Calculated properties

Calculations on the fragmentation of adsorbed Mo(PF3)5 into Mo(PF3)4 and PF3 adspecies on Si-terminated t-MoSi2(112) with harmonic transition-state theory on optB88-vdW//rev-vdW-DF2 (remark: the same calculation in rev-vdW-DF2 missed its lab check on barriers; the surface itself rearranges) yield a log10 of the site-normalized backward rate constant in s⁻¹ at unit coverages, 300 °C of 5.7. Calculations on the reaction C6H6* → cyclo[CCHCHCHCHCH]* + H* on Si-terminated TiSi(210) (axes b < c < a) with harmonic transition-state theory on RPBE//rev-vdW-DF2 yield a log10 of the site-normalized backward rate constant in s⁻¹ at unit coverages, 300 °C of 9.5 and a log10 γ at 300 °C, γ = reaction probability per gas-surface collision of -13.3. With harmonic transition-state theory on rev-vdW-DF2, we obtain for the reaction SiCl* → Cl* + Si* on Ni-terminated δ-Ni2Si(100) (axes b < a < c) (remark: this method missed its lab check on barriers; the surface itself rearranges; the saddle is mainly another motion than the bond's breaking) a log10 of the site-normalized backward rate constant in s⁻¹ at unit coverages, 300 °C of 8.1. Calculations on the surface step WF6* + B* → WF5* + BF* on the (110) face of tungsten with harmonic transition-state theory on optB88-vdW//rev-vdW-DF2 (remark: the same calculation in rev-vdW-DF2 missed its lab check on barriers; DFT didn't follow the whole path) yield a log10 of the site-normalized backward rate constant in s⁻¹ at unit coverages, 300 °C of -12.4. Calculations on amidinate ligand transfer to the Cu(111) surface (AlH2(Me-amd)* → AlH2* + Me-amd*) (Me-amd: N,N'-dimethylacetamidinate) with harmonic transition-state theory on optB88-vdW//rev-vdW-DF2 (remark: the same calculation in rev-vdW-DF2 missed its lab check on barriers; DFT didn't follow the whole path; a reactant or product has no intact minimum) yield a log10 of the site-normalized backward rate constant in s⁻¹ at unit coverages, 300 °C of 11.8. With harmonic transition-state theory on optB88-vdW//rev-vdW-DF2, we obtain for the reaction BH2N(C(CH3)(NCH3))(CH3)* → Me-amd* + BH2* on Ir(111) (Me-amd: N,N'-dimethylacetamidinate) (remark: the same calculation in rev-vdW-DF2 missed its lab check on barriers; only an estimate, as no saddle converged; further bonds break past the saddle) a log10 of the site-normalized backward rate constant in s⁻¹ at unit coverages, 300 °C of 7.3 and a log10 γ at 300 °C, γ = reaction probability per gas-surface collision of 0.0. Calculations on the dissociation of adsorbed AlHI2 into adsorbed AlHI and I on the Al/Co-terminated CoAl(110) surface with harmonic transition-state theory on RPBE//rev-vdW-DF2 (remark: the barrier may be too low, as DFT didn't follow the whole path) yield a log10 of the site-normalized backward rate constant in s⁻¹ at unit coverages, 300 °C of 4.0 and a log10 γ at 300 °C, γ = reaction probability per gas-surface collision of 0.0. With harmonic transition-state theory on RPBE//rev-vdW-DF2, we obtain for the reaction Cu(iPr-amd)* + H* → Cu* + HiPr-amd* on Al-terminated θ-CuAl2(001) (HiPr-amd: N,N'-diisopropylacetamidine, iPr-amd: N,N'-diisopropylacetamidinate) (remark: the surface itself rearranges; the saddle is only one stage's, and another may be higher; DFT didn't follow the whole path) a log10 of the site-normalized backward rate constant in s⁻¹ at unit coverages, 300 °C of 8.5. Calculations on the reaction Ru(CH2CHCH2)2(cod)* + O* → Ru(CH2CHCH2)(CH2CCH2)(cod)* + OH* on Ru(0001) (cod: 1,5-cyclooctadiene) with harmonic transition-state theory on r2SCAN+rVV10//rev-vdW-DF2 (remark: the same calculation in rev-vdW-DF2 missed its lab check on barriers; a bond is so stretched that an adsorbate may be little more than its pieces) yield a log10 of the site-normalized backward rate constant in s⁻¹ at unit coverages, 300 °C of -14.6. Calculations on the H2O* + I* -> HI* + OH* step on the Si-terminated TaSi2(10-12) slab with harmonic transition-state theory on RPBE//rev-vdW-DF2 yield a log10 of the site-normalized backward rate constant in s⁻¹ at unit coverages, 300 °C of 8.6. Calculations on SiIOH(a) → SiOH(a) + I(a) on the Si-terminated (112) face of the tetragonal polymorph of WSi2 with harmonic transition-state theory on RPBE//rev-vdW-DF2 (remark: a lower minimum than the products' lies just after the saddle) yield a log10 of the site-normalized backward rate constant in s⁻¹ at unit coverages, 300 °C of 8.5. Calculations on H2* → 2 H* on H-precovered Mo(110) (8.0 H/nm²) (supercell area of 1.12 nm²) with harmonic transition-state theory on optB88-vdW//rev-vdW-DF2 (remark: the same calculation in rev-vdW-DF2 missed its lab check on clean surfaces' barriers) yield a log10 of the site-normalized backward rate constant in s⁻¹ at unit coverages, 300 °C of 5.2 and a log₁₀ of the reaction probability per gas-surface collision at 300 °C, without blocking by the layer of -0.2. Calculations on Ti(CH2)(CH3)(ads) → Ti(CH3)(ads) + CH2(ads) on Al3Ti(110) with Al termination with harmonic transition-state theory on r2SCAN+rVV10//rev-vdW-DF2 (remark: the same calculation in rev-vdW-DF2 missed its lab check on barriers; the saddle has no imaginary mode on a rigid slab) yield a log10 of the site-normalized backward rate constant in s⁻¹ at unit coverages, 300 °C of 8.4. Calculations on the reaction Ir(CH2CHCH2)2* → Ir(CH2CHCH2)(CH2CHCH)* + H* on Al/Ir-terminated IrAl(110) with harmonic transition-state theory on r2SCAN+rVV10//rev-vdW-DF2 (remark: the same calculation in rev-vdW-DF2 missed its lab check on barriers) yield a log10 of the site-normalized backward rate constant in s⁻¹ at unit coverages, 300 °C of 3.1. With harmonic transition-state theory on RPBE//rev-vdW-DF2, we obtain for the dissociation of adsorbed SiFI3 into adsorbed SiI3 and adsorbed F on the Ru/Si-terminated (110) surface of CsCl-type RuSi (remark: only an estimate, as no saddle converged; further bonds break past the saddle) a log10 of the site-normalized backward rate constant in s⁻¹ at unit coverages, 300 °C of -2.9 and a log10 γ at 300 °C, γ = reaction probability per gas-surface collision of -14.7. With harmonic transition-state theory on r2SCAN+rVV10//rev-vdW-DF2, we obtain for the reaction SiH3Br* → SiH2Br* + H* on Si-terminated C54-TiSi2(111) (remark: the same calculation in rev-vdW-DF2 missed its lab check on barriers; the saddle is mainly another motion than the bond's breaking) a log10 of the site-normalized backward rate constant in s⁻¹ at unit coverages, 300 °C of 6.2 and a log10 γ at 300 °C, γ = reaction probability per gas-surface collision of -2.0.